DFT results

According to LDA, orthorhombic ordered Ta$_{0.5}$Nb$_{0.5}$Al$_{3}$ (Cmmm) (-0.75% biaxial strain in the (010) plane) has a density of states within about 0.2 eV of the Fermi level of 0.135 states/eV per atom. According to GGA-PBE, tetragonal Fe$_{2}$PtPd (P4/mmm) (spins alternating (110) planes) has a volume of 14 Å³ per atom.